Simulation summary

formula & theory & remark & energy of adsorption (negative = exothermic) [eV] & formation energy relative to CH₄(g) and H₂(g) [eV] \\
\hline
CH3CCH adsorbed on Rh(211) & rev-vdW-DF2 & this method missed its lab check & -3.10 & 1.74 \\